Computed values

A surface Al atom (bonded to 3 O, and to C of the adsorbate; 0.1 Å below the adsorbate-free surface's top heavy atom) beside intact adsorbed AlMe3 on bare amorphous Al2O3 (coverage 0.90 per nm²) was studied in r²SCAN on r²SCAN+rVV10 geometries (remark: one small patch, and a learned potential made the glass; at best metastable, as a reacted form is lower), where its ground-state partial charge on Al from Bader analysis equals 2.45 e and its QTAIM charge of Al in the presence of the core hole, including the hole's charge equals 2.83 e.